Calculated properties

Crystal, Case, Theory, Remark, ¹⁷⁷Hf isotropic hyperfine parameter a_iso [MHz], Axial hyperfine constant b of hafnium-177 with A∥ = a + 2b [MHz]
baddeleyite-type hafnium oxide, "Zr-on-Hf substitution (Zr_Hf), charge -1, spin 1/2, about C1 symmetry, nucleus: Hf with 7 O at 2.07 to 2.25 Å, 3.32 Å from the atom with the most spin", DFT-HSE06, "hardly checked against measurements for such a metal; the orbital term is left out, and may be large; the isotropic part lacks core polarization", -11.2, 2.85